a-InGaZnO<sub>4</sub>, O atom (neighbours Ga at 1.89 Å (which has 4 O), In at 2.12 Å (6 O), Zn at 2.17 Å (4 O), In at 2.19 Å (5 O); 2.78 Å from the defect) at an O vacancy (charge 0; the missing O was bonded to 1 In, 1 Ga and 2 Zn; nearest metals In at 1.7 Å, Zn at 1.9 Å, Zn at 2.1 Å, Ga at 2.6 Å and In at 3.3 Å), 1 eV broadening, energy scale calibrated to ZnO's measured peak
functional: LAK with a full core hole on r²SCAN geometries
remark: not checked against measurements; a learned potential made the glass
peak cross-section of the O K-edge absorption (1st of 2 peaks): 1.26 Mb
peak cross-section of the O K-edge absorption (2nd of 2 peaks): 0.69 Mb

clean TiN (100) facet, reaction Ru(EtCp)(dmpd) → Ru(EtCp)* + dmpd* (Ru(EtCp)(dmpd) = (2,4-dimethylpentadienyl)(ethylcyclopentadienyl)ruthenium) at a full inhibitor layer of butanethiol (bound by BuSH → C4H9S* + ½ H2; 5.6 per nm²), 1.78 nm² cell, gas at 10 Pa
functional: transition-state theory on r²SCAN+rVV10
remark: not checked against measurements; a surface atom is drawn up, over an unknown barrier; from a constrained structure, not a true saddle; its electronic state is in doubt; the inhibitors move aside, over an unknown barrier; the reference layer relaxed to a lower form; the top may be a constrained point on the way into the layer; with estimated vibrations
log10 of the prefactor of the reaction from the adsorbed state in s⁻¹ (250 °C): 13.9
log10 of the rate constant of the reaction from the adsorbed state in s⁻¹ (250 °C): -62.7

pristine Mo(110) surface, reaction Me* → CH2* + H* (ligand's decomposition on a metal; following CH4 → Me* + H), 1.12 nm² cell
functional: r²SCAN+rVV10
remark: not checked against measurements
reaction energy: -0.21 eV
reaction energy (to the product, at the best site found): -0.35 eV

gallium nitride GaN, point defect W<sub>i</sub>, charge +3, spin 1/2, about Cs symmetry, nucleus: N with 3 Ga at 1.96 to 1.98 Å and 1 W at 1.98 Å, 1.98 Å from the atom with the most spin, mean of 2 alike
functional: r²SCAN on HSE06 geometries
remark: in a test radical the isotropic part was over 25% off the all-electron value
isotropic ¹⁴N hyperfine coupling a: 0.60 MHz
axial ¹⁴N hyperfine coupling b (A∥ = a + 2b): 3.13 MHz